{"compound": "silicon carbide", "space_group": "F4̄3m", "system": "germanium on a silicon site at an antiphase domain boundary lying on (110), with an in-plane translation away from the ideal structure, q = 0", "method": "HSE06 on r2SCAN geometries", "remark": "not checked against measurements; the reference site may not be converged", "segregation energy at the site closest to the fault plane (negative = bound) [eV]": -0.303}